Computed values

## Cl dopant at a symmetric tilt grain boundary in bcc Mo (Σ17, boundary plane (530), rotation axis [001]), substituting for Mo, 3.46 solute atoms per nm²
LAK + Landauer transport results
remark: the same calculation in r2SCAN missed its lab check on pure metals' clean boundaries; the solute changed the boundary's structure; may not be converged
increase in resistance-area product over the clean boundary: 0.452 fΩ m²
specific resistance: 1.39 fΩ m²
average probability of electron reflection: 61.6 %
G/A (Landauer): 0.4438 ×10¹⁵ S/m²

## MnP-type NiSi (111) twin boundary with Cl in place of Ni, 2.63 solute atoms per nm²
PBEsol + Landauer transport results
remark: the same calculation in r2SCAN missed its lab check on pure metals' clean boundaries; may not be converged
increase in resistance-area product over the clean boundary: 0.38 fΩ m²
specific resistance: 1.85 fΩ m²
average probability of electron reflection: 53.4 %
G/A (Landauer): 0.2890 ×10¹⁵ S/m²

## P at the Σ5 (310)[001] symmetric tilt grain boundary in fcc Cu, substituting for Cu, 4.95 solute atoms per nm²
LAK + Landauer transport results
remark: the same calculation in r2SCAN missed its lab check on pure metals' clean boundaries; may not be converged
increase in resistance-area product over the clean boundary: 0.373 fΩ m²
specific resistance: 0.530 fΩ m²
average probability of electron reflection: 37.7 %
G/A (Landauer): 0.7108 ×10¹⁵ S/m²

## Sc at the (101̄2)[12̄10] symmetric tilt boundary in hexagonal close-packed Ru, substituting for Ru, 1.46 solute atoms per nm²
LAK + Landauer transport results
remark: the same calculation in r2SCAN missed its lab check on pure metals' clean boundaries; may not be converged
increase in resistance-area product over the clean boundary: 0.023 fΩ m²
specific resistance: 0.573 fΩ m²
average probability of electron reflection: 50.1 %
G/A (Landauer): 0.8738 ×10¹⁵ S/m²

## Mn at the Σ11 (113) symmetric tilt boundary about [11̄0] in fcc Ir, substituting for Ir, 1.17 solute atoms per nm²
r2SCAN + Landauer transport results
remark: this method missed its lab check on pure metals' clean boundaries; what a magnetic solute adds depends strongly on the functional; may not be converged
increase in resistance-area product over the clean boundary: 0.053 fΩ m²
specific resistance: 0.337 fΩ m²
average probability of electron reflection: 40.7 %
G/A (Landauer): 1.207 ×10¹⁵ S/m²

## Cu substituting for Ru at the Σ3 (112)[1-10] symmetric tilt grain boundary in CsCl-type RuAl, 2.29 solute atoms per nm²
LAK + Landauer transport results
remark: the same calculation in r2SCAN missed its lab check on pure metals' clean boundaries; may not be converged
increase in resistance-area product over the clean boundary: 0.292 fΩ m²
specific resistance: 0.989 fΩ m²
average probability of electron reflection: 57.4 %
G/A (Landauer): 0.5809 ×10¹⁵ S/m²

## P_Ni at the Σ5(210)[001] STGB in NiAl (CsCl structure), 5.45 solute atoms per nm²
r2SCAN + Landauer transport results
remark: this method missed its lab check on pure metals' clean boundaries; the solute changed the boundary's structure; may not be converged
increase in resistance-area product over the clean boundary: 0.83 fΩ m²
specific resistance: 1.65 fΩ m²
average probability of electron reflection: 62.6 %
G/A (Landauer): 0.3800 ×10¹⁵ S/m²

## hydrogen-containing Σ = 3 (111)[11̄0] symmetrical tilt (coherent twin) boundary in face-centred cubic Rh, interstitial, 5.33 solute atoms per nm²
LAK + Landauer transport results
remark: the same calculation in r2SCAN missed its lab check on pure metals' clean boundaries; the solute hardly binds there; the solute's site lies off the boundary plane; may not be converged
increase in resistance-area product over the clean boundary: 0.0286 fΩ m²
specific resistance: 0.0958 fΩ m²
average probability of electron reflection: 17.6 %
G/A (Landauer): 1.840 ×10¹⁵ S/m²